distorted, bare (100) slab of cubic TaN, Si atom (bonded to 3 Cl, and to Ta of the surface) of intact adsorbed Si2Cl6, areal coverage of 0.65 per square nanometer by RPBE ΔSCF on r2SCAN+rVV10 geometries (remark: its lab check passed, but had no case like this; the thin slab distorts; the surface is metastable, as it has a lower form; partly dissociated, with a bond stretched by over 18%; the slab is probably too thin, so it may be 0.4 eV off) -> Si 2p3/2 binding energy (referenced to the Fermi level, calibrated to one measured line) 101.90 eV
the reaction Ir(CH2CHCHCH2)(Cp)* → Ir(CH2CHCHCH2)* + (Cp)* on Ir(111) precovered with 5.6 NH per nm², 1.61 nm² cell by harmonic transition-state theory on rev-vdW-DF2 (remark: this method missed its lab check on clean surfaces' barriers; the layer has a lower arrangement that the search missed; counts from the reactant's rearranged layer; the top may be too high, as its layer is in a higher form than the reactant's; the search may have missed a lower arrangement of the layer; DFT didn't follow the whole path; may be too fast, as any rise to the separated fragments isn't counted) -> log10(reaction probability per collision from the gas) at 300 °C, site blocking by the layer ignored -18.0
ordered Mg0.75Cd0.25Te in P-43m, no. 215, hafnium on the cadmium site (HfCd), ordered phase of the alloy, optimal growth conditions for incorporation, chemical potentials of -0.87 eV (Hf) and 0 eV (Cd) relative to their elemental references by r2SCAN+rVV10 with HSE06 band edges (remark: not checked against measurements) -> formation energy at the VBM for charge state +2 -0.89 eV, formation energy at the VBM for charge state +1 0.59 eV, formation energy at the VBM for charge state 0 2.88 eV, formation energy at the VBM for charge state -1 6.00 eV, formation energy at the VBM for charge state -2 9.08 eV, formation energy (EF = Eg/2) 1.86 eV
Ni(PF3)4* → Ni(PF3)3* + PF3* on PF3-precovered (1.9 nm⁻²) Ni/Si-terminated NiSi(111), surface cell area 1.54 nm² by rev-vdW-DF2 (remark: this method missed its lab check on clean surfaces' barriers; the clean surface was searched harder than the layer) -> ΔETS relative to the clean surface (gas-phase reference for both) -0.02 eV
a-InGaZnO (In:Ga:Zn = 5:1:3), O atom (neighbours Ga at 1.86 Å (which has 4 O), Zn at 1.99 Å (3 O), Zn at 2.13 Å (4 O), In at 2.20 Å (5 O); 2.46 Å from the defect) at an O vacancy holding one H (charge 0; as H on metal; the missing O was bonded to 2 In and 2 Zn; nearest metals Zn at 2.0 Å, In at 2.1 Å, In at 2.1 Å, Zn at 3.2 Å and Zn at 3.5 Å) by DFT-r2SCAN (remark: not checked against measurements; a learned potential made the glass; it may ionize in a larger cell; this form is never the stable one in HSE06) -> ¹⁷O a_iso -42.7 MHz, ¹⁷O hyperfine coupling Axx (smallest-magnitude principal value) -34.3 MHz, intermediate-magnitude ¹⁷O A-tensor principal component -34.7 MHz, ¹⁷O hyperfine principal value (largest in magnitude) -59.1 MHz
1T-HfS2 in P-3m1, no. 164, bismuth on the sulfur site (BiS) by G0W0 from r2SCAN + r2SCAN+rVV10 relaxation energies (remark: not converged with the cell's size; spin-orbit coupling matters here, and is left out; a charge may not be stable; an unsure finite-size correction; not checked against measurements) -> transition level (4+/5+) above Ev 0.39 eV
a-In-Zn-O (cation ratio In:Zn = 2:1), Zn atom (neighbours O at 1.96, 2.00, 2.06 and 2.14 Å; H at 1.67 Å; nearest metal In at 3.00 Å; 1.67 Å from the defect) at interstitial H (charge -1; as H on metal; nearest metals Zn at 1.7 Å, In at 1.9 Å, In at 2.7 Å, In at 3.1 Å and In at 3.2 Å) by r2SCAN ΔSCF (remark: not checked against measurements; a learned potential made the glass; usually not the lowest form at this charge; without the cell's charged background, about 0.2 eV higher per unit of positive charge) -> Zn 2p binding energy relative to the average for zinc in the defect-free film -0.39 eV
AlN, magnesium on the aluminum site paired with scandium on the aluminum site (MgAl–ScAl), charge 0, spin 1/2, about Cs symmetry, nucleus: Al with 4 N at 1.87 to 1.91 Å, 1.91 Å from the atom with the most spin, mean of 2 alike by PBEsol on HSE06 geometries (remark: the isotropic part lacks core polarization) -> isotropic component of the aluminum-27 hyperfine interaction -15.5 MHz, ²⁷Al anisotropic hyperfine constant b (A∥ = a + 2b) 0.63 MHz
amorphous In2O3, In atom (bonded to 5 O; 2.82 Å from the defect) at an O vacancy with one H 3.3 Å away (charge -1; as H on metal; the missing O was bonded to 3 In; the metals nearest to the vacant site are In at 1.4 Å, In at 1.9 Å, In at 2.3 Å, In at 3.1 Å and In at 3.8 Å) by LAK on r2SCAN geometries (remark: such values missed their lab check, which had only other elements; a learned potential made the glass; metals trap two of the electrons, and in HSE06 such forms are almost never as stable as charge +1) -> ¹¹⁵In C_Q 255 MHz
adsorbate-free GaP(110), neutral Si atom on Ga's site, 1.25 nm² surface cell by r2SCAN+rVV10 -> Bader charge of Si in the top atomic layer 1.49 e, second-layer Si Bader charge 2.00 e, Bader charge of Si in the second subsurface layer 2.02 e, Bader charge of Si in layer 4 2.04 e, sixth-layer Si Bader charge 2.02 e
Si-Sn co-doped Pbcn HfO2 (3.12 cat.% Si, 3.12 cat.% Sn), stress-free, Hf30SiSnO64 SQS supercell, one configuration by DFT-r2SCAN (remark: not checked against measurements) -> total energy difference with respect to the polar Pca2_1 polymorph -5.5 meV per formula unit
lone Re ad-atom on W(100) by transition-state theory on RPBE with r2SCAN+rVV10's prefactor (remark: the same calculation in r2SCAN+rVV10 missed its lab check on barriers; the prefactor is assumed, and may be tenfold off) -> site-exchange rate per path with a top-layer atom, 25 °C 3.5e-22 s⁻¹, site-exchange rate per path with a top-layer atom, 100 °C 2.3e-15 s⁻¹, site-exchange rate per path with a top-layer atom, 250 °C 1.4e-07 s⁻¹, site-exchange rate per path with a top-layer atom, 400 °C 0.0028 s⁻¹
gas-phase ligand transfer Sc(N(CH3)2)3 + Al(CH3)3 -> Sc(N(CH3)2)2(CH3) + Al(N(CH3)2)(CH3)2 by ωB97X-D3(BJ) -> Sc-C distance (new bond, first product) 2.22 angstrom, Mayer bond index for the Sc-C bond formed in the first product 0.96, charge on Sc in the first product from Hirshfeld population analysis 0.71 e, length of the newly formed Al–N bond in the second product 1.78 angstrom, Al-N Mayer BO (bond formed, product 2) 1.14, Hirshfeld charge at the Al center of the second product 0.57 e
originally adsorbate-free amorphous Al2O3 following oxygen-to-chlorine exchange (5.4 O removed per nm², 2 Cl added per O removed), reaction O(surface) + 2 HCl(g) → 2 Cl(surface) + H2O(g), 1.11 nm² surface cell by RPBE//r2SCAN+rVV10 (remark: not checked against measurements; a rebuilt layer, which a real surface needn't reach; one patch of a glass that a learned potential made) -> mean energy of reaction for raising the coverage from 2.7 per nm² to this value 0.04 eV
V in Im-3m, no. 229, migration of the boron interstitial by PBEsol + harmonic transition-state theory on rescaled r2SCAN geometries and vibrations (remark: the same calculation in r2SCAN missed its lab check on diffusivities; run without spin, though r2SCAN would give the crystal moments) -> log10 of the diffusion coefficient in m²/s at 100 °C -13.4, log10 of the diffusion coefficient in m²/s at 400 °C -10.1, log10 of the diffusion coefficient in m²/s at 800 °C -8.5, activation energy for diffusion from the Arrhenius slope at 400 °C 0.55 eV, base-10 logarithm of the Arrhenius prefactor for diffusion in m²/s at 400 °C -6.0
bare Ge(100), with buckled dimers (p(2×2)), Zr atom (in C6H18N3Zr; bonded to 3 N, and to 2 Ge of the surface) of the adsorbed product of the step Zr(NMe2)4 → Zr(NMe2)3* + NMe2*, coverage 0.78 per nm² by HSE06 ΔSCF on r2SCAN+rVV10 geometries (remark: its lab check passed, but had no case like this; its calibration, in a metal, may not carry over; the product may have lower forms; less sure, as electrons probably drifted into a level that the hole pulls down; less sure for a transition metal in a compound) -> BE(Zr 3d5/2) relative to E_vac of the surface prior to adsorption (single-line experimental calibration) 185.29 eV
pristine Si(100) in the p(2×2) asymmetric-dimer structure, gain peak (mostly the antisymmetric C-H stretch of CH3 bonded to N; the lower in wavenumber of 2 such) in the infrared difference spectrum (after less before, reacting groups only, field normal to the surface, 20 cm-1 line width) of the step HfCp(NMe2)3 → Hf(C5H5)(NMe2)2* + NMe2*, cell area 1.2 nm² by r2SCAN+rVV10 (remark: not checked against measurements; the product may have lower forms) -> infrared intensity per cell of a single line as high as the gain peak 16 km/mol
a-In-Zn-O (cation ratio In:Zn = 5:1), In atom (with a share of the trapped electrons; neighbours O at 2.10, 2.25, 2.25, 2.44 and 2.44 Å; nearest metal In at 2.78 Å; 3.85 Å from the defect) at interstitial H (charge -1; as a hydroxyl; nearest metals In at 2.7 Å, In at 2.7 Å, In at 2.9 Å, In at 3.3 Å and In at 3.3 Å) by DFT-r2SCAN (remark: not checked against measurements; a learned potential made the glass; metals trap two of the electrons, and in HSE06 such forms are almost never as stable as charge +1; includes a lasting rearrangement of the glass; without the cell's charged background, about 0.2 eV higher per unit of positive charge; with the core hole its sign may differ) -> initial-state In 1s core-level shift (CLS) from the mean In binding energy in the defect-free film 0.35 eV, initial-state In 1s core-level binding energy shift relative to the same atom in the defect-free structure 0.07 eV
Hf in P63/mmc, no. 194, migration of the manganese interstitial by DFT-r2SCAN (remark: this method missed its lab check) -> maximum saddle-point energy along the path, referenced to the guest atom on a substitutional site 2.24 eV
Br-doped cubic ZnS (F-43m) with 1.56% of the S sites substituted (4.0×10²⁰ cm⁻³), periodic dopants in charge state q = 0, undoped lattice parameters from r2SCAN, w/o SOC by LAK on r2SCAN geometries (remark: the same calculation in HSE06 missed its lab check) -> calculated shift in bandgap energy from the undoped to the doped crystal (host-like band edges) -0.016 eV
gaseous BH(NH2), name: amidohydridoboron by G0W0@ωB97X-D3(BJ)//ωB97X-D3(BJ) (remark: not checked against measurements) -> binding energy of occupied level 7, counted from the highest, with levels of like energy grouped 28.0 eV
gaseous TeMe(NEt2), name: (diethylamido)(methyl)tellurium by G0W0@ωB97X-D3(BJ)//ωB97X-D3(BJ) (remark: not checked against measurements) -> binding energy of occupied level 8, counted from the highest, with levels of like energy grouped 14.3 eV, binding energy of occupied level 9, counted from the highest, with levels of like energy grouped 14.4 eV, binding energy of occupied level 10, counted from the highest, with levels of like energy grouped 15.2 eV, binding energy of occupied level 11, counted from the highest, with levels of like energy grouped 15.8 eV, binding energy of occupied level 12, counted from the highest, with levels of like energy grouped 16.0 eV, binding energy of occupied level 13, counted from the highest, with levels of like energy grouped 17.8 eV
reaction Ru(C6H6)(chd)* → Ru(cyclo[CH2CHCHCHCHCH])(C6H6)* + H* on Ru(10-11), chd: 1,3-cyclohexadiene by r2SCAN+rVV10//rev-vdW-DF2 (remark: the same calculation in rev-vdW-DF2 missed its lab check) -> intrinsic activation energy of the surface step, from the adsorbed reactant 0.80 eV, apparent activation energy relative to the gas-phase reactant -1.55 eV
In-P bond breaking by OH⁻(aq) in InP modeled as an In(OH)2(H2O)-PH2 cluster, hydrolysis in 1 M etchant with 2 extra explicit solvent waters by ωB97M-V/SMD//B3LYP-D4 (remark: this method missed its lab check; the metal has fewer neighbors than in many solids, so may react far more easily than its film; the metal may hold too few waters; ωB97M-V's barriers on metals are below measured ones) -> ΔE‡_elec(gas) contribution to ΔG‡ (25 °C) 116.7 kJ/mol, continuum solvation contribution to the Gibbs energy of activation at 25 °C -7.7 kJ/mol, zero-point component ΔE_ZPE of the Gibbs activation energy at 25 °C -5.6 kJ/mol, thermal enthalpy term in the activation free energy at 25 °C 0.3 kJ/mol, entropic barrier −TΔS‡ at 25 °C 0.0 kJ/mol
AlSb:Si (F-43m, N_Si = 5.4×10²⁰ cm⁻³, 3.12% of Sb sites), neutral dopants in a periodic supercell, lattice constants fixed at the undoped r2SCAN+rVV10 values, without SOC by TASK on r2SCAN geometries (remark: not checked against measurements) -> number of free holes contributed by each dopant atom 1
cleavage of the Zr–O bond by H3PO4 in water for the Zr(OH)3-OZr(OH)3 cluster model of ZrO2, 3 additional explicit waters, etchant concentration 1 mol/L, via initial coordination of the entering group to the metal by PBE0-D3(BJ)/SMD//B3LYP-D4 (remark: this method missed its lab check; includes the metal's uptake of water; the metal may hold too few waters; forms with a further bridge, which can be much lower, were left out) -> free energy of the hydrogen-transfer transition state TS2 with respect to the isolated reactants at 25 °C -89.7 kJ/mol, relative Gibbs energy of TS3 (Zr-O scission, 25 °C, separated reactants = 0) -64.4 kJ/mol
the reaction AlI3* → AlI2* + I* on Al/Co-terminated CoAl(110) precovered with 6.6 Cl per nm², 0.91 nm² cell by r2SCAN+rVV10//rev-vdW-DF2 (remark: the same calculation in rev-vdW-DF2 missed its lab check on clean surfaces' barriers; the energy of spin polarization is rev-vdW-DF2's; the layer rearranges into a higher form than its reference, and a lower one may exist; the saddle has no imaginary mode on a rigid slab; the slab's lower magnetic state isn't used) -> intrinsic activation energy of the surface step, from the adsorbed reactant 0.92 eV
a-Ga-Zn-O (cation ratio Ga:Zn = 1:5), O atom (bonded to 4 Zn; 3.07 Å from the defect) at interstitial H (charge -1; as H on metal; nearest metals Zn at 1.7 Å, Zn at 1.8 Å, Zn at 2.8 Å, Zn at 3.3 Å and Zn at 3.4 Å) by DFT-r2SCAN (remark: such values missed their lab check; a learned potential made the glass; usually not the lowest form at this charge) -> oxygen-17 quadrupolar coupling C_Q 2.39 MHz, EFG asymmetry parameter η 0.41
In on P's site near the interface of pseudomorphic In0.5Ga0.5As on InP(001), 8.1 Å into the InP from interface 1, at a site bonded to 4 In by DFT-HSE06 (remark: one site in one model) -> total spin magnetization in charge state -1 1 μ_B, d_min of the In atom (bond to In, q = -1) 2.660 angstrom, IAO partial charge on In (charge state -1) -0.32 e, peak single-atom spin from Hirshfeld population analysis, on In, in the -1 charge state 0.26 μ_B
clean monoclinic ZrO2(-111) surface, F atom (bonded to Zr of the surface) of the adsorbed product of the step WF5* → WF4* + F* (earlier: WF6 dissociates at its bond to F), areal coverage of 0.75 per square nanometer by PBEsol ΔSCF on r2SCAN+rVV10 geometries (remark: its lab check passed, but had no case like this; the product may have lower forms) -> BE(F 1s) relative to E_vac of the surface prior to adsorption (single-line experimental calibration) 688.77 eV
the aqueous cleavage of the Si-Si bond of SiH3-SiH3 (a cluster model of silicon) by HF, 4 further explicit waters, etchant at 1 mol/L, associative path by r2SCAN-D4/SMD//B3LYP-D4 (remark: this method missed its lab check; the change with temperature is unreliable; a structure keeps a stray imaginary mode) -> common logarithm of the transition-state theory (TST) rate per bond per second in 1 molar etchant at 80 °C -2.7
gas-phase reaction MoCl5(C4H8O) → MoCl4(C4H8O) + Cl, thf: tetrahydrofuran by B2GP-PLYP-D3(BJ)//ωB97X-D3(BJ) (remark: not checked against measurements) -> BDE at 0 K 1.99 eV